compound  symmetry  functional  average Bader charge of Ba [e]  average Bader charge of Rh [e]  average Bader charge of In [e]
Ba<sub>2</sub>RhIn<sub>2</sub>  C2/m  r2SCAN  1.12  -1.19  -0.53